Ag2HgGeTeSe3(001) surface (Cm)
functional: r²SCAN
surface energy σ: 0.23 J/m^2

half-Heusler LiMgP(210) surface
functional: r²SCAN
remark: perhaps lowered by a distortion
surface energy σ: 0.14 J/m^2

ErPbH (P-6m2), (10-10) surface
functional: r2SCAN+rVV10
surface energy σ: 0.93 J/m^2

PrRhGe3(101) surface (I4mm)
functional: r²SCAN
surface energy σ: 1.15 J/m^2